Simulation summary

O vacancy near the interface of HfO2 on SiO2 on Si(110), 1.9 Å into the amorphous SiO2 from interface 1, the upper (110) face of Si against SiO2, total charge 0, reaction: Si-Si + H2 → Si-H + H-Si; HISS (remark: one path at one site in one model; not checked against measurements); energy of the initial state relative to the neutral site alone and H2 in the gas 0.43 eV; energy of the transition state relative to the neutral site alone and H2 in the gas 2.32 eV; energy of the final state relative to the neutral site alone and H2 in the gas -0.11 eV